Calculated properties

* MoF<sub>5</sub>* dissociation to MoF<sub>4</sub>* + F* on CH<sub>3</sub>/Mo(110) with 7.1 CH<sub>3</sub> species/nm², supercell area of 1.12 nm²: harmonic transition-state theory on rev-vdW-DF2 (remark: this method missed its lab check on clean surfaces' barriers; the barrier may be too high, as the path starts above the reactants' lowest state; may be too fast, as any rise to the separated fragments isn't counted) log10 of the unblocked reaction probability per gas-surface encounter at 300 °C (no blocking by the layer) 0.0
* gas-phase reaction of Co(CH<sub>2</sub>CHCH<sub>2</sub>)(CO)<sub>3</sub> with (CH<sub>3</sub>)<sub>3</sub>CNH<sub>2</sub> to form Co((CH<sub>3</sub>)<sub>3</sub>CNH)(CO)<sub>3</sub> by proton transfer and CH<sub>3</sub>CHCH<sub>2</sub> elimination: ωB97X-D3(BJ) (remark: a ground state's spin is unsure) r_Co–N (new bond in product 1) 1.85 angstrom, Co–N Mayer bond order in the first product (new bond) 0.88, Hirshfeld partial charge on the Co atom of the first product 0.06 e
* reaction Ni(EtCp)2(g) + SiH3CH3(g) → NiSi(s) + 2 cyclo[C(CHCH3)CHCHCHCH](g) + 1/2 C2H4(g) + 3 H2(g): ωB97M-V with measured sublimation enthalpies and rev-vdW-DF2's formation energy of the solid (remark: this method missed its lab check) reaction enthalpy at 298 K 1.30 eV
* hydroxylated monoclinic HfO2(-111), with 2.3 terminal OH and 2.3 bridging OH per nm², reaction O-H* + O-Sn(NMe2)3* → (O)2Sn(NMe2)2* + HNMe2 (later ligand exchange; following O-H* + Sn(NMe2)4 → O-Sn(NMe2)3* + HNMe2; the grafted Sn is bonded to two O of the surface), 1.31 nm² cell: r2SCAN+rVV10 (remark: other bonds change too) ZPE(separated products) − ZPE(initial state) -0.01 eV
* NH<sub>2</sub>/H-terminated AlN(10-10), with one NH<sub>2</sub> per surface Al and one H per surface N, reaction N-H* + AlHMe2 → N-AlMe2* + H2 (first ligand exchange), 0.93 nm² supercell: r2SCAN+rVV10 Al-N bond length of the newly formed bond in the product 1.84 angstrom
* Cd-substituted wurtzite ZnS (33.3% cation-site substitution), zero external stress, random alloy modelled by one Zn<sub>32</sub>Cd<sub>16</sub>S<sub>48</sub> SQS: r2SCAN (remark: not checked against measurements) unit-cell edge length a 3.922 angstrom, lattice constant c 6.418 angstrom
* one sulfur atom incorporated substitutionally on the titanium sublattice 1.0 Å beneath the C49-TiSi<sub>2</sub>(021) surface terminated by silicon, axes a < c < b, S relaxes off the site: r2SCAN+rVV10 on rescaled rev-vdW-DF2 geometries (remark: the same calculation in rev-vdW-DF2 missed its lab check on pure metals; the real surface would probably be partly covered by its own adatoms; metastable, as the impurity lies lower away from the site; reference state: metastable, as a structure with a displaced host atom lies lower) segregation energy E<sub>seg</sub> with respect to the same type of site at a depth of 4.5 Å (negative if this site is favoured) -2.07 eV
* gaseous Ru(CO)3(thf), name: tricarbonyl(tetrahydrofuran)ruthenium: G0W0@ωB97X-D3(BJ)//ωB97X-D3(BJ) (remark: not checked against measurements) IE of occupied level 13, numbered from the top with degenerate levels merged 15.1 eV, IE of occupied level 14, numbered from the top with degenerate levels merged 15.4 eV, IE of occupied level 15, numbered from the top with degenerate levels merged 15.8 eV, IE of occupied level 16, numbered from the top with degenerate levels merged 16.1 eV, IE of occupied level 17, numbered from the top with degenerate levels merged 17.9 eV, IE of occupied level 18, numbered from the top with degenerate levels merged 18.0 eV
* amorphous GaZnO_x (Ga/Zn = 1/5), O atom (neighbours Ga at 1.83 Å (which has 4 O), Zn at 1.94 Å (4 O), Zn at 1.98 Å (5 O)), sample 5, generated by quenching, no defect introduced, smeared by 1 eV, energy axis anchored to the peak position measured for ZnO: r2SCAN with a full core hole (remark: such values missed their lab check; a learned potential made the glass) O K-edge absorption onset at a cross section of 0.25 Mb 532.15 eV, absorption-weighted mean photon energy ⟨E⟩ at the O K edge from 528 to 548 eV 538.55 eV, energy position of peak 1 of 3 in the O K-edge X-ray absorption near-edge structure 535.7 eV, O K-edge absorption peak energy (2nd of 3 peaks) 544.1 eV, photon energy at the 3rd of 3 O K-edge absorption maxima 546.7 eV
* amorphous InGaO_x (In/Ga = 1/5), Ga atom (bonded to 5 O; to 4 O without the defect; 3.12 Å from the defect) at an O vacancy (charge +2; the missing O was bonded to 3 Ga; nearest metals Ga at 1.6 Å, Ga at 2.4 Å, Ga at 3.1 Å, In at 3.3 Å and Ga at 3.6 Å): LAK on r2SCAN geometries (remark: such values missed their lab check; a learned potential made the glass; includes a lasting rearrangement of the glass) ⁷¹Ga quadrupole coupling constant (C_Q) -25.3 MHz
* β-Si3N4(0001) with 6.0 NH2 and 6.0 NH per nm², band of the N-H stretch of weakly hydrogen-bonded NH bonded to two Si (3 modes per cell) at the reacting site before the step N-H* + HfCl4 → N-HfCl3* + HCl, 1.5 nm² cell: PBEsol (remark: not checked against measurements) IR band intensity per simulation cell (electric field along the surface normal) 56 km/mol
* the aqueous cleavage of the Si-H bond of SiF3-H by water (helped by NH3), 3 further explicit waters, etchant at 1 mol/L, associative path: ωB97M-V/C-PCM//B3LYP-D4 (remark: this method missed its lab check; the change with temperature is unreliable) log10 of the per-bond transition state theory rate in s⁻¹ at 80 °C in 1 M etchant -1.4
* product complex (PC) for the ligand exchange NbF<sub>5</sub>(g) + SiCl(CH<sub>3</sub>)<sub>3</sub>(g) → NbClF<sub>4</sub>(g) + SiF(CH<sub>3</sub>)<sub>3</sub>(g), 2S+1 = 1: ωB97X-D3(BJ) r(Si–F) for the bond made in the reaction 1.69 angstrom, Si-F Mayer bond order (bond formed by the reaction) 0.75
* α-Al2O3 [R-3c], C on O's site next to Zr on Al's site, charge 0, spin 1/2, about C1 symmetry, nucleus: O with 4 Al at 1.85 to 2.01 Å, 2.66 Å from the atom with the most spin: HSE06 principal component of A(¹⁷O) with the smallest absolute value -9.18 MHz, principal component of A(¹⁷O) with the second-largest magnitude -9.19 MHz, oxygen-17 hyperfine interaction tensor eigenvalue farthest from zero -25.9 MHz, core spin-polarisation contribution to A<sub>iso</sub>(¹⁷O) 4.23 MHz
* a Ge vacancy near the interface of SiO2 on relaxed Si0.25Ge0.75(001), 3.3 Å into the Si0.25Ge0.75 from interface 2, at a site bonded to 3 Ge + 1 Si: HSE06 (remark: one site in one model; this method missed its lab check) A<sub>iso</sub>(73Ge) of the atom with the highest spin population, q = +1 -149.5 MHz
* TaSi<sub>2</sub> [P6<sub>2</sub>22], substitutional Y impurity at the Ta site (Y<sub>Ta</sub>): RPBE on r2SCAN geometries (remark: not checked against measurements) solution energy of Y relative to bulk Y and bulk Ta 1.38 eV
* interstitial H near the interface of GeO2 on Ge(111), 2.9 Å into the Ge from interface 1, bonded to 1 Ge at charge +1, bonded to 1 Ge at charge -1: HSE06 (remark: one site in one model; its depth differs with its charge; this method missed its lab check; includes rebonding) vertical trap level E<sub>T</sub> − E<sub>V</sub>(Ge) for charge 0 → +1 -0.32 eV, lattice relaxation energy following the vertical 0 → +1 transition 0.65 eV, 1D configuration coordinate offset ΔQ, charge states +1/0 23.7 amu^½ Å
* hydroxylated anatase TiO<sub>2</sub>(001) at a terminal OH coverage of 4.7 nm⁻², C atom (in C2H3O2; bonded to 3 H and C) of the adsorbed product of the step OH* + AcOH → OAc* + H2O, surface coverage 0.78 nm⁻²: r2SCAN ΔSCF on r2SCAN+rVV10 geometries (remark: not checked against measurements; the real surface's full reconstruction is left out; the product may have lower forms) C 1s CLS vs. the C site with 3 H and one C as bonded neighbors in gas-phase AcOH -1.08 eV, initial-state contribution to the C 1s core-level shift relative to C bonded to 3 H and C in gas-phase AcOH 0.31 eV, final-state contribution to the C 1s core-level shift relative to C bonded to 3 H and C in gas-phase AcOH -1.39 eV
* extra O atom at an interstitial site near the amorphous Al<sub>2</sub>O<sub>3</sub>/amorphous InGa<sub>3</sub>Zn<sub>2</sub>O<sub>8</sub> interface, 1.9 Å into the amorphous InGa3Zn2O8 from interface 1, bonded to 2 Ga + 1 Zn at charge +1, bonded to 1 Ga + 1 In + 1 Zn at charge -2: TASK (remark: one site in one model; the glass itself may hold the carrier; the defect moves or rebonds away from this site; the same calculation in HSE06 missed its lab check) ε(+1/0) − E<sub>VBM</sub>, a-InGa<sub>3</sub>Zn<sub>2</sub>O<sub>8</sub> 0.57 eV
* InSb (space group F-43m) doped with 4.5×10²⁰ cm⁻³ Ca occupying 3.12% of the In sublattice, periodic impurity array (q = 0), undoped r2SCAN+rVV10 latt. params., w/o SOC: HSE06 on r2SCAN geometries (remark: not checked against measurements) Ω<sub>cell</sub> × rms hole–dopant matrix element M<sub>kk</sub>′ for k and k′ 0.48 Å⁻¹ apart at 0.25 eV from the band edge 50 eV Å³
* clean Ir(111) surface, surface Ir atom (bonded to 9 Ir, and to N of the adsorbate; 0.1 Å above the adsorbate-free surface's top heavy atom) beside intact adsorbed HNEtMe, surface coverage 0.98 nm⁻²: r2SCAN on r2SCAN+rVV10 geometries Bader effective charge of iridium in the ground state 0.11 e, final-state partial charge on Ir from Bader analysis, including the charge of the core hole -0.05 e
* amorphous Ga2O3, Ga atom (bonded to 5 O; 2.62 Å from the defect) at interstitial H (charge +1; as a hydroxyl; nearest metals Ga at 2.5 Å, Ga at 2.5 Å, Ga at 2.6 Å, Ga at 2.8 Å and Ga at 2.8 Å): LAK on r2SCAN geometries (remark: such values missed their lab check; a learned potential made the glass) ⁷¹Ga quadrupole coupling constant (C_Q) 20.9 MHz
* 4H-SiC [P6<sub>3</sub>mc], substitutional Hg impurity at the Si site (Hg<sub>Si</sub>), 4H polytype, charge +1, spin 3/2, on the hexagonal site of Si, about C3v symmetry, nucleus: Si with 4 C at 1.86 to 1.88 Å, 1.86 Å from the atom with the most spin, mean of 3 alike, the lower in isotropic coupling's size of 2 such: DD-PBE0 on HSE06 geometries (remark: the isotropic part lacks core polarization) isotropic part of the ²⁹Si hyperfine tensor 5.40 MHz, ²⁹Si dipolar hyperfine coupling T (A∥ = a<sub>iso</sub> + 2T) -0.27 MHz
* molybdenum interstitial in amorphous Al<sub>2</sub>SiO<sub>5</sub>, Fermi energy at midgap: r2SCAN+rVV10 on r2SCAN geometries (remark: not checked against measurements; a learned potential made the glass; a higher charge may be more stable) energetically favoured charge state 2 e
* Be/Hf co-substituted wurtzite GaN with cation-site fractions of 12.5% Be and 12.5% Hf, zero stress, single Ga<sub>36</sub>Be<sub>6</sub>Hf<sub>6</sub>N<sub>48</sub> SQS, homogeneous polarization switching via the nonpolar h-BN-like phase: r2SCAN+rVV10 (remark: this method missed its lab check; real films switch at far lower fields) intrinsic coercive field from max. dE/dP along the path, forward switching 27.4 MV/cm, backward intrinsic coercive field (maximum-slope estimate from the switching path) 26.9 MV/cm
* clean Ge-terminated Si(001)-(2×1), reaction Al (second layer) + Ge (top layer) → Al (top layer) + Ge (second layer) (direct exchange between the top two layers; the two bonded atoms swap places directly, with no adatom or vacancy to help), 2.36 nm² supercell: HSE06-D3(BJ)//r2SCAN+rVV10 (remark: not checked against measurements; the reference surface relaxed to a lower form) reaction energy to the product, at the best site found -0.41 eV
* H/Si(111) (H-capped everywhere but the reacting site), band of the Si-H stretch of SiH bonded to three Si (one mode per cell) at the reacting site after the step Si2H6(g) → Si2H5* + H* (at two neighbouring top atoms (bare Si and bare Si)), 1.2 nm² surface cell: r2SCAN+rVV10 (remark: not checked against measurements; the product may have lower forms) IR band intensity per simulation cell (electric field along the surface normal) 9.7 km/mol
* amorphous phase of In-Ga-Zn-O with 1:4:1 cation stoichiometry, O atom (neighbours Ga at 1.84 Å (which has 4 O), Ga at 1.89 Å (5 O), Ga at 2.22 Å (5 O); 3.43 Å from the defect) at an O vacancy (charge 0; the missing O was bonded to 3 Ga; nearest metals Ga at 1.5 Å, Ga at 1.6 Å, Ga at 2.6 Å, Ga at 3.5 Å and Zn at 3.5 Å): r2SCAN with half a core hole (remark: such values missed their lab check; a learned potential made the glass) O K-edge XAS onset shift vs. the same atom in the defect-free structure -0.71 eV, O K-edge XAS centroid shift vs. the same atom in the defect-free structure -0.16 eV
* unmodified TiC (100) surface, ordered monolayer of the thiol C8H18S (R-SH → RS* + ½ H2, R = octyl), 5.36 molecules/nm², 1 per cell: rev-vdW-DF2 (remark: this kind of calculation missed its lab check; such tilts were far too large) θ<sub>tilt</sub> of the chains (vs surface normal) 24 °
* bare (110) facet of GaP, etch step *GaF2 + HF(g) → *GaF2-F + H (on 1 P), where F is shared with Ga (HF splitting its H-F bond; once the site has reacted with 2 HF), 1.25 nm² supercell: ωB97M-V//r2SCAN+rVV10 (remark: not checked against measurements) adsorption energy before reaction (negative if bound) -0.78 eV, reaction energy from the separated reactants to the product -1.00 eV
* α-cristobalite SiO<sub>2</sub>(101) surface with 4.9 single silanol groups/nm², reaction O-H* + Ti(OMe)4 → O-Ti(OMe)3* + MeOH (first ligand exchange), cell area 1.63 nm²: r2SCAN+rVV10 length of the newly formed Ti–O bond in the product 1.85 angstrom
* bare GaN(10-10), ordered monolayer of the carboxylic acid C13H26O2 (R-COOH → RCOO* + H*, R = dodecyl, H* on a surface anion), 2.43 molecules per nm², 2 per cell: rev-vdW-DF2 (remark: this kind of calculation missed its lab check) molecular layer thickness, taken as the vertical distance from the uncoated surface's top atom to the layer's top atom, H not counted 8.6 angstrom